Q: What does r2SCAN+U+rVV10 give for Ni(UO₂)₂(PO₄)₂·12H₂O in P-1, No. 2?
A: The NN H–O separation is 0.97 Å, the NN P–O separation is 1.54 Å, the NN U–O separation is 1.78 Å and the NN Ni–O separation is 2.05 Å.

Task: estimate the r2SCAN+rVV10 result for IPdTe in P4₂/mmc, No. 131.
Answer: NN Pd–Te separation 2.61 Å and NN Pd–I separation 2.74 Å

Task: estimate the r2SCAN+rVV10 result for ErIn₃Pr₂Te₆ in C2/m, No. 12.
Answer: NN Er–Te separation 3.07 Å, NN Pr–Te separation 3.18 Å and NN In–Te separation 3.35 Å

Q: What does r²SCAN give for SrYMg4 in F-43m?
A: The shortest Mg–Mg distance is 3.08 Å, the NN Y–Mg separation is 3.64 Å and the NN Sr–Mg separation is 3.65 Å.

Task: estimate the r2SCAN+rVV10 result for Bi₂Ca₃EuO in I4mm, No. 107.
Answer: NN Ca–O separation 2.37 Å, NN Eu–O separation 2.91 Å, NN Eu–Bi separation 3.25 Å and NN Ca–Bi separation 3.29 Å

Q: What does r²SCAN give for AcO₆Se₂Tl in R-3, No. 148?
A: The NN Se–O separation is 1.70 Å, the NN Ac–O separation is 2.51 Å and the NN Tl–O separation is 2.94 Å.

Q: What does r2SCAN+rVV10 give for Eu₂Na₃Sb₃Sr in Amm2, No. 38?
A: The NN Na–Sb separation is 3.08 Å, the NN Eu–Sb separation is 3.37 Å and the NN Sr–Sb separation is 3.44 Å.

Q: What does r2SCAN+rVV10 give for Br₅CaK₂Tl in Cmc2₁, No. 36?
A: The NN Ca–Br separation is 2.84 Å, the NN Tl–Br separation is 3.14 Å and the NN K–Br separation is 3.17 Å.

Q: What does r2SCAN+rVV10 give for BiHgITe in P3m1, No. 156?
A: The NN Bi–Te separation is 3.03 Å, the NN Bi–I separation is 3.27 Å and the NN Hg–I separation is 3.60 Å.

Q: What does r²SCAN give for Co₂Pt₂Rh₃ in Cmmm, No. 65?
A: The NN Co–Rh separation is 2.59 Å, the NN Co–Pt separation is 2.61 Å and the shortest Rh–Rh distance is 2.69 Å.

Q: What does r²SCAN give for IrPd₂Sc₄Zn in R-3m, No. 166?
A: The NN Sc–Ir separation is 2.77 Å, the NN Sc–Pd separation is 2.80 Å and the NN Sc–Zn separation is 2.87 Å.

Task: estimate the r²SCAN result for Bi₆O₁₂Pu in R-3, No. 148.
Answer: NN Pu–O separation 2.05 Å and NN Bi–O separation 2.16 Å

Task: estimate the r²SCAN result for OTi₁₂Zr₆ in R-3m, No. 166.
Answer: NN Ti–O separation 2.09 Å, shortest Ti–Ti distance 2.84 Å and NN Zr–Ti separation 2.97 Å

Q: What does r²SCAN give for Be₄FeSi in F-43m, No. 216?
A: The shortest Be–Be distance is 2.04 Å, the NN Be–Si separation is 2.41 Å and the NN Fe–Be separation is 2.41 Å.

Q: What does r²SCAN give for Eu2Ru2O7 in Fd-3m?
A: The NN Ru–O separation is 1.99 Å and the NN Eu–O separation is 2.23 Å.

Task: estimate the r²SCAN result for HNdO₅S in P2₁/c, No. 14.
Answer: NN H–O separation 0.97 Å, NN S–O separation 1.46 Å and NN Nd–O separation 2.39 Å